DFT (r2SCAN) predicts that Ba6La3Cu6Ta3O25 (space group Pmmm) has a bulk modulus of 146 GPa.
r²SCAN0 gives CaTeF₆ (space group R3m) a magnetic moment of 0.0 μB per atom.
DFT (r2SCAN) gives wurtsalt ZnZrN2 (space group P3m1) a magnetic moment of 0.0 μB per atom.
DFT-PBEsol predicts that NiPdGe (10-13) (space group P6₃/mmc) (spin-restricted) (remark: perhaps lowered by a distortion) has a surface energy of 1.4 J/m².